1. gaseous GeMe3(NEt2): PBE0-D3(BJ) magnitude of the dipole moment 0.45 D, E_HOMO -5.72 eV, calculated H-L gap 5.45 eV, ZPVE 652.9 kJ/mol, standard-state entropy at 298 K 504 J/(mol K), ω of the strongest IR band (harmonic) 835 cm⁻¹
2. a-InGaZnO (In:Ga:Zn = 1:3:2), Ga atom (bonded to 4 O; 3.53 Å from the defect) at interstitial H (charge -1; as H on metal; nearest metals Ga at 1.5 Å, Zn at 2.6 Å, Ga at 3.0 Å, Ga at 3.0 Å and Ga at 3.1 Å): r2SCAN (remark: not checked against measurements; a learned potential made the glass; usually not the lowest form at this charge; without the cell's charged background, about 0.2 eV higher per unit of positive charge; with the core hole its sign may differ) ΔEB(Ga 1s, initial state) with respect to the pristine-film Ga average 0.12 eV, change in the atom's initial-state Ga 1s binding energy on introducing the defect -0.23 eV
3. gaseous GeMe2Br, name: bromodimethylgermanium: ωB97M-V without VV10//ωB97X-D3(BJ) magnitude of the dipole moment 2.75 D
4. ScAg4 (I4/m), r2SCAN-optimized geometry: r2SCAN+SOC product of bulk resistivity and electron mean free path for current along a, with constant mean free path 16.7 ×10⁻¹⁶ Ω m², ρ₀λ product along c (constant mean free path approximation) 15.5 ×10⁻¹⁶ Ω m², ratio λ/⟨σ⟩ of mean free path to direction-averaged conductivity (constant λ) 16.3 ×10⁻¹⁶ Ω m²
5. aqueous cleavage of the Ge-H bond of GeH(GeH3)2-H (a cluster model of germanium) by HF2⁻ with NH4⁺, 3 more waters included explicitly, 1 mol dm⁻³ etchant with its components already associated, proceeds directly with no adduct: r2SCAN-D4/SMD//B3LYP-D4 (remark: this method missed its lab check) reactant-complex free energy at 25 °C, referenced to the free reactants 24.1 kJ/mol, Gibbs energy of the transition state relative to the separated reactants (2 Ge-F bonds form, Ge-H breaks and H transfer, 25 °C) 120.2 kJ/mol, Gibbs free energy change from the separated reactants to the product complex at 25 °C 23.7 kJ/mol
6. Mo dissolved interstitially in a-Si:H with 10% H, charge state 0, ground-state site in each structural model, averaged over models: r2SCAN (remark: not checked against measurements; a learned potential made the glass; the glass settled further in some cells) incorporation energy with respect to bulk Mo 0.36 eV, solution energy relative to a free Mo atom -5.25 eV
7. Ni single atom + 2 V_Se (adjacent, both top layer) in free-standing 1H-WSe2 monolayer: RPBE on r2SCAN+rVV10 geometries (remark: not checked against measurements) penetration barrier from above, relative to the landing site 3.16 eV, out-of-plane diffusion barrier across the sheet from the bottom side, from the landing site 1.53 eV
8. CCHCH2CCCH2CHC* on Rh(211): optB88-vdW//rev-vdW-DF2 (remark: the same calculation in rev-vdW-DF2 missed its lab check) ΔEf [CH4(g)/H2(g) reference] 7.48 eV
9. tetragonal SrTiO3 (I4/mcm), vacancy of Sr next to interstitial H, charge 0, spin 1/2, about C1 symmetry, nucleus: Sr with 12 O at 2.56 to 2.93 Å, 2.93 Å from the atom with the most spin: HSE06 (remark: this charge is never the stable one; some of the distortion may be the host's own) CQ(⁸⁷Sr) 16.0 MHz, asymmetry parameter η 0.56, integrated spin magnetization in the atom's Voronoi volume -0.002 electrons, Ns↑ − Ns↓ in the atom's PAW sphere -0.002 electrons, d-orbital spin population in the atom's PAW sphere -0.002 electrons
10. the gas-phase dissociative electron attachment e⁻ + PCl2Br → PClBr + Cl⁻: CCSD(T)//ωB97X-D3(BJ) (remark: not checked against measurements) minimum energy thermochemically required for the reaction at 0 K -0.34 eV
11. gaseous MoCpMe2⁻, triplet, anion of: (cyclopentadienyl)dimethylmolybdenum: r2SCAN-D4//ωB97X-D3(BJ) (remark: a ground state's spin is unsure) E_elec(S = 2) − E_elec(S = 1) -0.01 eV
12. gaseous Co(acac)2⁺, quintet, cation of: bis(acetylacetonato)cobalt: ωB97M-V//ωB97X-D3(BJ) (remark: the triplet is spin-contaminated, so the true gap may differ much) ΔE(quintet → triplet) excluding zero-point energy 0.22 eV